Computed values

V7Si (I4/mmm, #139) by r2SCAN -> atomic volume 13.1 A^3/atom
InAlSe3 (R3m, #160), 2D form, 1 layer by LDA+SOC (remark: doubtful) -> E_vac − E_CBM 5.58 eV
TlCdCl3 (Imma, #74), Br_{Cl} center (site 2 of 2), 1 in 18 by HSE06 -> cell length a 7.388 Å, unit cell dimension b 10.25 Å, c-axis lattice parameter 7.434 Å, average distance from the impurity site to the 2 nearest atoms 2.788 Å, ΔV_atom/V_atom 0.807 %
Fr2AgF6 (Fm-3m, #225), neutral Cu_{i} center, 36-atom cell by r2SCAN -> spin polarization near the Fermi level 96.69 %
K2YSbTe4 (P2/m), neutral Sb-on-Y antisite, 32-atom cell, from the pure elements by HSE06 (remark: doubtful: it includes the strain energy of another functional's geometry) -> E_f 4.24 eV
Ti8Co7Ir (I4/mmm) by PBEsol -> magnetization M 0.36 μB per atom
Mn3TeO8 (P2, #3), neutral V_{O} center (site 3 of 4), 24-atom cell by HSE06 -> M_tot per cell 22 μB, largest local spin magnetic moment μ_spin 3.570 μB
Ni2CuAgInSn (Amm2, #38) by SG4 -> calculated band gap 0.00 eV